Calculated properties

Y6As2SbBi3 (P-1, triclinic), neutral point defect V_Y (next to 3 As and 3 Bi), cell size N_atoms = 36; GGA-PBEsol; near-Fermi-level density of states (DOS, window half-width ≈ 0.4 eV): 0.302 states/eV per atom
ZrTiVSe6 (Cm, monoclinic); PBEsol+SOC; near-Fermi-level density of states (DOS, window half-width ≈ 0.4 eV): 0.500 states/eV per atom; maximum spin magnetic moment on a single atom: 1.113 μB; maximum magnitude of the site-projected orbital moment: 0.030 μB
MnGa4 (R-3m, rhombohedral), point defect Pd_Mn, 1/6 substitution; GGA-PBEsol; near-Fermi-level density of states (DOS, window half-width ≈ 0.4 eV): 0.482 states/eV per atom; spin polarization near the Fermi level: 20.14 %; total spin magnetic moment of the cell: 2.859 μB; maximum spin magnetic moment on a single atom: 1.281 μB
Au4InSi (P-1, triclinic); r²SCAN; near-Fermi-level density of states (DOS, window half-width ≈ 0.4 eV): 0.307 states/eV per atom
RuRh3Al4 (Pmmm), neutral Al vacancy (next to 6 Al, 6 Rh and 2 Ru), 32-atom cell; r²SCAN+D3(BJ); near-Fermi-level density of states (DOS, window half-width ≈ 0.4 eV): 0.339 states/eV per atom
CuNi2TeO6 (R3, rhombohedral); GGA-PBEsol; near-Fermi-level density of states (DOS, window half-width ≈ 0.4 eV): 0.442 states/eV per atom; spin polarization near the Fermi level: -56.71 %; maximum spin magnetic moment on a single atom: 1.397 μB
MgMo2Si2 (P4/mbm, tetragonal), neutral point defect V_Mo, cell size N_atoms = 30; HSE; near-Fermi-level density of states (DOS, window half-width ≈ 0.4 eV): 0.215 states/eV per atom
YbNi2B2C (I4/mmm), Fe substituting for Ni, 10% Fe; HSEsol; near-Fermi-level density of states (DOS, window half-width ≈ 0.4 eV): 0.291 states/eV per atom